* ZrVN$_2$ [P4/mmm, no. 123]: AM05 electronic DOS in a window of about ±0.4 eV centered on the Fermi energy 0.756 states/eV per atom, degree of spin polarisation around E$_F$ 38.52 %, max. atomic spin moment m$_s$ 0.953 Bohr magnetons
* TaW$_2$Mo$_5$ [I4/mmm, no. 139]: r²SCAN electronic DOS in a window of about ±0.4 eV centered on the Fermi energy 0.456 states/eV per atom
* Mg$_5$Pt$_3$ [P-1, no. 2], neutral vacancy on the Pt sublattice (VPt) (8-fold site), 32-atom host supercell: WC electronic DOS in a window of about ±0.4 eV centered on the Fermi energy 0.343 states/eV per atom
* ScBiS$_2$ [C2/c, no. 15]: r²SCAN-L electronic DOS in a window of about ±0.4 eV centered on the Fermi energy 0.132 states/eV per atom
* Co5NiAl6 [P2/m], Fe substituting for Al (site 3 of 3), 1 in 18: HSE12s electronic DOS in a window of about ±0.4 eV centered on the Fermi energy 0.265 states/eV per atom, degree of spin polarisation around E$_F$ -26.89 %, total spin magnetic moment of the cell 23.56 Bohr magnetons, max. atomic spin moment m$_s$ 3.446 Bohr magnetons
* Zr$_3$Ta$_5$C$_8$ [C2/m, no. 12], neutral vacancy on the Ta sublattice (VTa) (site 3 of 3), 48-atom host supercell: r²SCAN electronic DOS in a window of about ±0.4 eV centered on the Fermi energy 0.258 states/eV per atom
* BaSrIrBiO$_6$ [P1, no. 1]: GAM electronic DOS in a window of about ±0.4 eV centered on the Fermi energy 0.376 states/eV per atom, degree of spin polarisation around E$_F$ -68.21 %, max. atomic spin moment m$_s$ 1.083 Bohr magnetons
* Sc10Ga3As3 [P-62m]: HSE06 electronic DOS in a window of about ±0.4 eV centered on the Fermi energy 0.440 states/eV per atom
* TiAl$_3$ [C2/m, no. 12]: r²SCAN electronic DOS in a window of about ±0.4 eV centered on the Fermi energy 0.498 states/eV per atom
* La$_2$Ir$_3$PtSn$_4$ [P-4m2, no. 115], neutral vacancy on the Ir sublattice (VIr) (5-fold site), 30-atom host supercell: rev-vdW-DF2 electronic DOS in a window of about ±0.4 eV centered on the Fermi energy 0.664 states/eV per atom
* Ni$_5$GeSi [P4/mmm, no. 123], Ga at the Ge position (GaGe), 1-in-4 replacement: AM05 electronic DOS in a window of about ±0.4 eV centered on the Fermi energy 0.621 states/eV per atom
* MgY3C [Pm-3m]: HSE06 electronic DOS in a window of about ±0.4 eV centered on the Fermi energy 0.743 states/eV per atom
* Co$_2$AuSe$_4$ [I4$_1$/amd, no. 141], neutral B in an interstitial position (B$_{i}$), 28-atom host supercell: r²SCAN electronic DOS in a window of about ±0.4 eV centered on the Fermi energy 0.333 states/eV per atom
* Ti$_6$Ga$_2$N [P4/mmm, no. 123]: HSE06 electronic DOS in a window of about ±0.4 eV centered on the Fermi energy 0.725 states/eV per atom
* Sr$_3$TiFe$_2$O$_9$ [P-3m1, no. 164]: HSE06 electronic DOS in a window of about ±0.4 eV centered on the Fermi energy 0.056 states/eV per atom, degree of spin polarisation around E$_F$ 82.40 %, max. atomic spin moment m$_s$ 3.619 Bohr magnetons
* PtAu2Zn [I-4m2]: HISS electronic DOS in a window of about ±0.4 eV centered on the Fermi energy 0.197 states/eV per atom
* La$_4$PSe$_3$ [I4/mmm, no. 139]: r²SCAN+D3(BJ)-ATM electronic DOS in a window of about ±0.4 eV centered on the Fermi energy 0.493 states/eV per atom
* HfTiN [P3m1], neutral Ti interstitial, 27-atom cell: r²SCAN electronic DOS in a window of about ±0.4 eV centered on the Fermi energy 0.469 states/eV per atom
* V$_4$MoAl [P4/mmm, no. 123], neutral C in an interstitial position (C$_{i}$), 24-atom host supercell: r²SCAN-L (remark: doubtful: the average over energy may be far from the value at the Fermi level itself, and can even change the other way) electronic DOS in a window of about ±0.4 eV centered on the Fermi energy 0.912 states/eV per atom
* Rh$_2$Pd [P-3m1, no. 164], neutral B in an interstitial position (B$_{i}$), 27-atom host supercell: r²SCAN electronic DOS in a window of about ±0.4 eV centered on the Fermi energy 1.421 states/eV per atom
* Pt$_3$Ni$_7$ [Pmm2, no. 25]: r²SCAN electronic DOS in a window of about ±0.4 eV centered on the Fermi energy 1.117 states/eV per atom, degree of spin polarisation around E$_F$ -63.04 %, max. atomic spin moment m$_s$ 0.843 Bohr magnetons
* Ta4AlGe [P4/mcc]: r²SCAN+SOC electronic DOS in a window of about ±0.4 eV centered on the Fermi energy 0.537 states/eV per atom
* La$_3$Y$_2$Se$_6$ [C2/m, no. 12]: HSE06+D3(BJ) electronic DOS in a window of about ±0.4 eV centered on the Fermi energy 0.258 states/eV per atom
* NbCr2Pd9 [P4/mmm]: EV93 electronic DOS in a window of about ±0.4 eV centered on the Fermi energy 0.852 states/eV per atom, degree of spin polarisation around E$_F$ 51.00 %, max. atomic spin moment m$_s$ 3.206 Bohr magnetons